Simulation summary

According to r2SCAN+rVV10, an isolated slab with 6 metal-atom layers built from bulk ferroelectric Pca21 HfO2 in the (010) orientation (polar axis c, 1×2 cell, bare) (remark: not checked against measurements; the k-mesh can miss a band edge) has an energy from the valence band maximum to the vacuum level (average of both surfaces) of 7.44 eV, an average electron affinity (EA) of the top and bottom surfaces of 3.12 eV and a calculated energy band gap (counting any surface states) of 4.31 eV.